First-principles data

## Mo(N(CH3)2)4 adsorbed on Mo(110) precovered with 4.6 H per nm², 1.75 nm² surface supercell
optB88-vdW//rev-vdW-DF2 results
remark: the same calculation in rev-vdW-DF2 missed its lab check on clean surfaces; an adsorbed state may be short-lived
ΔΔE_ads vs. clean surface (positive = weaker binding): 0.18 eV